crystal & symmetry & system & theory & ionisation energy [eV] \\
\hline
In2STe2 & #44 & (110) slab, Te termination above In, from the bulk band edges & r²SCAN+rVV10 & 6.0 \\